| Crystal | Symmetry | Case | Functional | Remark | Result |
|---|---|---|---|---|---|
| Ni3Zn3Ga | R-3m | Si dopant on a Ga site, 1 in 4 | HSE | - | density of states within about 0.4 eV of the Fermi level 0.319 states/eV per atom |
| Hf3Rh3Ni2B | P-62m | neutral Rh on the Ni site, 27-atom cell | HSE | - | density of states within about 0.4 eV of the Fermi level 0.319 states/eV per atom |
| BaBiS2F | P4/nmm | (101) surface, 11.8 Å film | GGA-PBEsol | - | electron affinity 3.80 eV |
| SrCaS2 | I41/amd | - | vdW-DF-C09 | - | formation energy -2.48 eV per atom |
| Co2AlGe | P4/mmm | In dopant on a Ge site, 1 in 8 | r²SCAN | doubtful: the cells may be in different spin or electronic states, so their differences needn't come from the stated change | lattice constant a 4.031 Å; lattice constant c 2.894 Å; mean distance from the doped site to its 12 nearest neighbours 2.672 Å; change in volume per atom 2.892 % |
| Mg4Zn4S5Se3 | P3m1 | P dopant on a Se site (site 3 of 3), 1 in 9 | GGA-PBEsol | doubtful: the moment doesn't fit the electron count, so bands are partly filled on this k-mesh | net spin moment of the cell 0.529 μB; largest spin moment on one atom 0.213 μB |
| stannite Cu2CdSnTe4 | - | Mn dopant on a Cu site, 6.25% Mn | B1WC | - | net spin moment of the cell 5.992 μB; largest spin moment on one atom 4.360 μB |
| SrCu4Sn2 | I4/mcm | Ba dopant on a Sr site, 1 in 4 | GGA-PBEsol | - | lattice constant a 8.114 Å; lattice constant c 7.756 Å; mean distance from the doped site to its 18 nearest neighbours 3.489 Å; change in volume per atom 1.019 % |